First-principles data

According to r2SCAN, Fe migration by the interstitial mechanism in Ni2Si (space group Pnma) (axes b < a < c) has a Bader charge on Fe at the saddle point of -0.23 e, a Fe magnetic moment at the saddle point of 2.03 μ_B, a saddle-point relaxation volume of 20.4 Å3, a minimum Fe-Si distance at the transition state of 2.12 Å and a minimum Fe-Ni distance at the transition state of 2.15 Å.